| Compound | Symmetry | System | Theory | Result |
|---|---|---|---|---|
| monoclinic ordered Ga0.25Al0.75 | C2/m | - | DFT-LDA | electronic density of states near the Fermi level (within about 0.2 eV) 0.397 states/eV per atom; average band velocity magnitude at E_F 12.44 10⁵ m/s |
| TiWVC3 | P3m1 | +0.5% biaxial strain in the (10-10) plane | rev-vdW-DF2 | electronic density of states near the Fermi level (within about 0.2 eV) 0.484 states/eV per atom |